First-principles data

## AlF$_3$, knocked-on aluminum atom, 176-atom α-AlF$_3$ supercell at 0 K, 6-fold F-coordinated recoil atom, v ∥ [1 -0.14 -0.86 -0.18], 22° to the nearest bond, b = 0.5 Å for the F atom 4.1 Å ahead, one trajectory, T$_{recoil}$ = 56.3 eV
r2SCAN molecular dynamics results
number of surviving Al vacancies: 0.00
number of surviving F vacancies: 1
final N$_{int}$ + N$_{off}$-site + N$_{antisite}$: 2
N$_{repl}$ (same-species replacements): 0.00
distance between the initial and final positions of the primary knock-on atom (PKA): 0.3 Å